First-principles data

With HSE, we obtain for Co at an interstitial site in α-aluminum oxide (spin-1 center in the +1 charge state, symmetry close to S6) a sum of Al atomic spin populations of -0.03 electrons, a sum of Co atomic spin populations of 1.84 electrons and a sum of O atomic spin populations of 0.18 electrons.